Computed values

compound & space group & case & theory & remark & result \\
\hline
BiSbSe3 & - & sheet, -2% biaxial strain in its plane & PBE & - & strain energy per atom 6.628 meV atom⁻¹; avg. in-plane σ$_{2D}$ (tension > 0) -1.841 N/m \\
C1 Pb1 Sn1 Ti1 & Pmm2 & P = 1 GPa & LDA & - & density of states within about 0.2 eV of the Fermi energy 0.566 states/eV per atom \\
S1 Se1 Zr1 & P3m1 & - & rev-vdW-DF2 & - & min. optical phonon freq. at Γ (imag. as negative) 114.7 1/cm \\
Al6 Mo1 O12 & R$\bar{3}$ & under +2.25% shear between [11$\bar{2}$0] and [1$\bar{1}$00] & SCAN & doubtful & harmonic mean of the directional hole effective masses 1.011 m0 \\